{"formula": "rock-salt lithium chloride", "xc": "r2SCAN", "strongest infrared line [cm-1]": 192, "strongest infrared line's intensity [km/mol]": 692, "total infrared intensity [km/mol]": 692, "highest polar longitudinal frequency [cm-1]": 400, "experiment": "zone-centre LO phonon 398 cm⁻¹ (derived from TO frequency and measured dielectric constants, Lyddane-Sachs-Teller relation)"}